First-principles data

Within r2SCAN meta-GGA, rocksalt CeTe is found to have a formation energy from the elements of -1.7 eV/atom. Experimentally, it has a formation enthalpy of -72 kcal/mol (298 K). Ti2Ni (Fd-3m) was studied in r2SCAN meta-GGA, where its formation energy from the elements equals -0.3 eV/atom. As measured, it has a formation enthalpy of -20 kcal/mol (298 K).